Computed values

[BEEF-vdW on rescaled rev-vdW-DF2 geometries] Mg in place of one Al atom 2.4 Å below the Al(111) surface (remark: the same calculation in rev-vdW-DF2 missed its lab check on pure metals): E_f(Mg_Al) with respect to solid Mg and Al = 0.17 eV, energy change on moving the impurity to this site from an equivalent site 4.7 Å below the surface = 0.02 eV
[r2SCAN+rVV10//rev-vdW-DF2] reaction Al(N(CH3)2)Cl2* → AlCl2* + N(CH3)2* on Al-terminated θ-CuAl2(001) (remark: this method puts whole depositions too far uphill): energy of reaction with all species adsorbed separately = 0.51 eV
[PBEsol ΔSCF on r2SCAN+rVV10 geometries] adsorbate-free Rh (111) facet, surface Rh atom (bonded to 9 Rh, and to Ru of the adsorbate; level with the adsorbate-free surface's top heavy atom; one of 2 alike) beside intact adsorbed Ru(EtCp)2, θ = 1.01 nm⁻² (remark: its lab check passed, but had no case like this; partly dissociated, with a bond stretched by over 18%): BE(Rh 3d5/2) relative to the Fermi edge with single-line experimental calibration = 306.91 eV, Rh 3d5/2 chemical shift referenced to the substrate's own Rh 3d5/2 line = -0.31 eV
[HSE06 on r2SCAN geometries] amorphous indium-zinc oxide (1:3 In:Zn), O atom (bonded to 4 Zn at 1.95 to 2.10 Å), melt-quench model no. 4, without defects (remark: such values missed their lab check; a learned potential made the glass): ¹⁷O quadrupolar coupling constant C_Q = 1.55 MHz
[ωB97M-V//ωB97X-D3(BJ)] the gas-phase dissociative ionization e⁻ + tBuCl → tBu + Cl⁺ + 2 e⁻, parent molecule: tert-butyl chloride: thermochemical threshold E_th(0 K) = 16.60 eV
[transition-state theory with Eckart tunneling on r2SCAN-D4//ωB97X-D3(BJ)] gas-phase reaction HfI4 + Si(NH2)3 → HfI3 + SiI(NH2)3, second reactant: a molecular model of a K centre, which is a threefold Si with an unpaired electron; surface modeled: silicon nitride (remark: not checked against measurements; in ωB97M-V at 300 °C it's limited by collisions, so only an upper bound; the pair has a much lower bound form, so the molecule may stay on the site instead; another of the model's groups binds in the highest saddle, which may lie too low; overstated, as the saddle lies below the reactants; the pair may be trapped as a complex; strong spin-orbit coupling is left out): log₁₀[k_∞(100 °C)/(cm³ molec⁻¹ s⁻¹)] = -11.0, log₁₀[k_∞(200 °C)/(cm³ molec⁻¹ s⁻¹)] = -10.5, log₁₀[k_∞(300 °C)/(cm³ molec⁻¹ s⁻¹)] = -10.3, log₁₀[k_∞(400 °C)/(cm³ molec⁻¹ s⁻¹)] = -10.5
[LAK on r2SCAN geometries] amorphous indium-zinc oxide (5:1 In:Zn), O atom (bonded to 3 In at 2.11 to 2.18 Å), melt-quench model no. 1, without defects (remark: such values missed their lab check; a learned potential made the glass): ¹⁷O quadrupolar coupling constant C_Q = 3.88 MHz
[PBE0-D3(BJ) on r2SCAN+rVV10 geometries] phosphosilicate glass (P/Si molar ratio 0.125, simulated as Si₃₂P₄O₇₄), one Xe atom, energetically preferred site in one glass model, centered 3 Å from the nearest atom of the unperturbed network, closest approach Xe–O at 3.21 Å (remark: not checked against measurements; the glass is a bond-switching model): dissolution energy (referenced to the free gas, negative if favorable) = -0.19 eV
[B3LYP-D4/C-PCM with no outer waters] dication [Co(CH₄N₂O)(H₂O)₅]²⁺ in water, octahedral, quartet, ligand bound by 1 carbonyl O; ligand, in any protonation state: urea: bond length from Co to the ligand's carbonyl O = 2.054 Å, min. Co–water bond length = 2.126 Å, maximum Co–O distance to coordinated water = 2.146 Å
[ωB97X-D3(BJ)] gaseous SeS, name: selenium monosulfide: zero-point energy correction = 0.038 eV, ω_e = 608 cm⁻¹
[r²SCAN] diamond cubic silicon, complex of a substitutional boron dopant and a substitutional zinc dopant, charge -1, C3v symmetry, local vibrational mode: the only one, 2-fold degenerate: KE(defect B)/KE(mode) = 0.78, mode KE fraction on one Si (2.03 Å from defect B) = 0.07, higher of the kinetic energy distribution (KED) fractions for the 2 silicon atoms 2.04 Å from the defect's boron = 0.07, lower of the kinetic energy distribution (KED) fractions for the 2 silicon atoms 2.04 Å from the defect's boron = 0.07
[r2SCAN+rVV10] TiI₄ adsorbed on the hydroxylated α-Al₂O₃ (0001) surface (15.3 bridging OH nm⁻²), molecular adsorbate, areal density 0.73 nm⁻²: slab deformation energy = 1.87 eV, E_def(adsorbate) = 3.94 eV, interaction energy (E_int) of the distorted fragments, adsorbate and surface = -7.44 eV, nonlocal dispersion component of E_ads = -0.78 eV, zero-point energy change upon adsorption (ΔZPE) = 0.01 eV, largest harmonic wavenumber of the adsorbed species = 268 cm⁻¹